Task: estimate the DFT (PBEsol) result for WAu5 intermetallic (space group P-62m, no. 189) (+2.4% (0001) biaxial strain).
Answer: electronic density of states near the Fermi level (within about 0.2 eV) 0.542 states/eV per atom and avg. in-plane stress (+ = tension) 6.401 GPa

Q: What does evGW0@r2SCAN give for W2MoSe3STe2 (space group P1, no. 1) (ordered, space group Cm, 42% unlike pairs)?
A: The theoretical band gap is 1.4 eV.

Task: estimate the rVV10 result for C8H8ClNO6 (space group P-1) (at 4 GPa).
Answer: theoretical minimum direct band gap 2.552 eV

Task: estimate the r2SCAN+rVV10 result for α-TiAu (-1.5% (110) biaxial strain).
Answer: electronic density of states near the Fermi level (within about 0.2 eV) 0.489 states/eV per atom and average electron speed at the Fermi level 4.238 10⁵ m/s

Q: What does hybrid DFT (HSE06) give for Zr2VGe6 (space group C222)?
A: The atomic volume is 17 Å³ per atom.

Task: estimate the DFT (r2SCAN) result for ordered Ge0.5Si0.5O2 (space group Fdd2, no. 43).
Answer: hole conductivity effective mass (directional harmonic mean) 2.795 m_0

Q: What does DFT (PBEsol) give for Sc4CSeS2 (space group P-1) (-1.2% biaxial strain in the (001) plane)?
A: The atomic volume is 16 Å³ per atom.

Task: estimate the DFT (PBEsol) result for lithium tin fluoride (Li2SnF6) (space group P321, no. 150) (remark: without LO-TO splitting).
Answer: maximum zone-center phonon frequency (no LO-TO splitting) 572 cm⁻¹